1. monoclinic Ag2GeHgSeTe3 (Cm): the study of doping limits (r2SCAN+rVV10, against HSE06's band edges) n-type doping limit below the conduction-band bottom 0.07 eV, p-type doping limit above the valence-band top 0.06 eV
2. rhombohedral Te2TlY (R-3m), H in an interstitial position (H_i): a hydrogen-like model (on r2SCAN+rVV10's band mass) (remark: a hydrogen-like estimate) defect's acceptor level, above the valence-band top 0.01 eV, defect's deepest level, from the nearer band edge 0.01 eV